According to r2SCAN+rVV10, triclinic CsSb2S4 (P-1, no. 2) has a density of 4.25 g cm⁻³, a ΔE vs. competing phases of -13 meV atom⁻¹ and a cohesive energy per atom of 3.32 eV atom⁻¹.

According to r2SCAN, hexagonal AcHg2 (P6/mmm, no. 191) has a density of 11.92 g cm⁻³, a ΔE vs. competing phases of -43 meV atom⁻¹, a cohesive energy per atom of 2.06 eV atom⁻¹ and a density of states at the Fermi energy of 0.70 per eV per atom.

At the r2SCAN level, tetragonal SrCu9Zn2 (I41/amd, no. 141) shows a density of 7.80 g cm⁻³, a ΔE vs. competing phases of 29 meV atom⁻¹, a cohesive energy per atom of 3.37 eV atom⁻¹ and a density of states at the Fermi energy of 0.32 per eV per atom.

At the r2SCAN level, NiAl2 (I4/mmm) shows a density of 4.19 g cm⁻³, a ΔE vs. competing phases of 60 meV atom⁻¹, a cohesive energy per atom of 4.42 eV atom⁻¹ and a density of states at the Fermi energy of 0.37 per eV per atom.